Simulation summary

Task: estimate the r²SCAN result for a (001) slab of Pd2Mg4Ca (P42/mnm) (film thickness 8.8 Å).
Answer: work function φ 3.67 eV

Q: What does LDA give for a (110) slab of AlZn3 (P4/mmm) (film thickness 9.8 Å) (remark: doubtful)?
A: The work function φ is 4.77 eV.

Q: What does HISS give for a (11-20) slab of CuAuZr (P-6m2) (film thickness 13.4 Å)?
A: The work function φ is 4.31 eV.

Q: What does LDA give for the (100) surface of HfNb2Si2 (P4/mbm) (6.8 Å film)?
A: The work function φ is 4.35 eV.

Task: estimate the r²SCAN result for a (110) slab of Pd8SbSe2 (C2/m) (film thickness 7.7 Å).
Answer: work function φ 4.69 eV

Q: What does PBEsol give for a (100) film of Cu3Pd (≈7-Å-thick layer)?
A: The work function φ is 4.80 eV.

Task: estimate the r2SCAN+D3(BJ) result for a (100) slab of W3TiN4 (Imm2) (film thickness 5.7 Å).
Answer: work function φ 4.54 eV

Task: estimate the r2SCAN+SOC result for the (100) surface of Y4AsTe3 (I4/mmm) (9.0 Å film).
Answer: work function φ 2.80 eV

Task: estimate the PBEsol result for a (101) slab of CrTi2 (I4/mmm) (film thickness 8.7 Å).
Answer: work function φ 3.50 eV

Q: What does r2SCAN+D3(BJ)-ATM give for a (11-20) slab of GaZnAg (P3m1) (film thickness 7.3 Å)?
A: The work function φ is 4.00 eV.

Task: estimate the HSE06 result for a (110) slab of Ti2CO (I41/amd) (film thickness 6.0 Å).
Answer: work function φ 3.25 eV

Task: estimate the WC result for the (10-10) surface of HfZr2C3 (P-3m1) (11.4 Å film).
Answer: work function φ 3.37 eV

Task: estimate the r2SCAN+SOC result for a (100) slab of Au3V (P4/nmm) (film thickness 9.3 Å).
Answer: work function φ 4.73 eV

Q: What does r²SCAN give for a (110) slab of Co3WTi4 (P4/mmm) (film thickness 8.5 Å)?
A: The work function φ is 4.32 eV.

Q: What does r2SCAN+SOC give for the (100) surface of LaAgZn2 (Pnma) (10.5 Å film)?
A: The work function φ is 3.17 eV.

Q: What does r²SCAN give for a (0001) film of CuPd3 (≈9-Å-thick layer)?
A: The work function φ is 5.08 eV.